Computed values

[GGA-PBEsol] In2GaAl2P5 (R3m), (11-20) facet, 6.0 Å film (remark: doubtful: it includes the strain energy of another functional's geometry): surface energy σ = 0.8 J/m2
[r²SCAN] Fe4Co (C2/m), (100) surface, 3.5 Å film (remark: doubtful: it includes the strain energy of another functional's geometry): surface energy σ = 3.3 J/m2
[DFT-LDA] rock-salt GeTe (Fm-3m), (100) surface, 18.0 Å film (remark: doubtful: the cells may differ in a second way, such as a distortion that only some of them made, so their differences needn't come from the stated change): surface energy σ = 0.3 J/m2
[GGA-PBEsol] YSc2N3 (P-3m1), (10-10) surface, 11.3 Å film: surface energy σ = 3.1 J/m2
[GGA-PBE] SrCa5 (C2/m), (100) facet, 6.5 Å film: surface energy σ = 0.4 J/m2
[r²SCAN] WMo2 (P-3m1), (10-10) facet, 7.6 Å film (remark: doubtful: it includes the strain energy of another functional's geometry): surface energy σ = 3.3 J/m2
[r²SCAN] LaCo2Ge2 (I4/mmm), (101) surface, 11.4 Å film (remark: doubtful: it includes the strain energy of another functional's geometry): surface energy σ = 1.5 J/m2
[GGA-PBE] Cs2Au2Br3Cl3 (Fmm2), (110) facet, 16.1 Å film: surface energy σ = 0.1 J/m2
[PET-OMat-S (machine-learned potential)] Ga4AlP5 (Imm2), (010) surface, 9.7 Å film: surface energy σ = 0.8 J/m2
[PW91] Y2ScGaN4 (Cm), (010) surface, 8.1 Å film (remark: doubtful: it includes the strain energy of another functional's geometry): surface energy σ = 2.1 J/m2
[GGA-PBE] Ta2AsP (Imm2), (010) facet, 3.4 Å film: surface energy σ = 1.7 J/m2
[GGA-PBE] hexagonal La2O3, (0001) facet, 6.2 Å film: surface energy σ = 0.6 J/m2
[PET-OMat-S (machine-learned potential)] AuCu3Sn4 (C2/m), (010) surface, 6.4 Å film: surface energy σ = 0.7 J/m2
[PET-OMAD-S (machine-learned potential)] orthorhombic ZnGeN2, (100) facet, 8.2 Å film: surface energy σ = 1.7 J/m2
[AM05] In6As3SbP2 (P31m), (10-10) surface, 6.4 Å film (remark: doubtful: it includes the strain energy of another functional's geometry): surface energy σ = 0.5 J/m2
[GGA-PBE] Sc2InN3 (P-3m1), (10-10) facet, 11.2 Å film (remark: doubtful: it includes the strain energy of another functional's geometry): surface energy σ = 2.7 J/m2